| Formula | Space group | System | Theory | Remark | Highest phonon wavenumber at q = 0 (without LO–TO splitting) [1/cm] |
|---|---|---|---|---|---|
| AuMgSe4Zn2 | I-42m, #121 | -1.2% biaxial strain in the (001) plane | DFT-HSE06 | without LO-TO splitting | 285 |
| strontium aluminosilicate (SrAl2Si2O8) | P-3, #147 | - | MACE-MPA-0 (machine-learned potential) | without LO-TO splitting | 1141 |
| TaRh2Al3 | P4/mmm | - | DFT-PBEsol | without LO-TO splitting | 396 |
| Al3Fe2 | P-3m1, #164 | on the lattice of Fe2Ga3 | PET-OMat-S (machine-learned potential) | without LO-TO splitting | 376 |
| Ca2Au3 | P-3m1 | - | DFT-PBEsol | without LO-TO splitting | 199 |
| Mo5W2Zr | I4/mmm, #139 | - | EAM (force field) | without LO-TO splitting | 273 |
| BrH2I3Tl2 | Fmm2, #42 | +1% biaxial strain in the (001) plane | PET-MAD-S 1.6 (machine-learned potential) | without LO-TO splitting | 1307 |
| LiICl2 | R-3m | - | DFT-r2SCAN | doubtful: it relaxed to a cell whose proportions differ from the given one's by over 8%; without LO-TO splitting | 452 |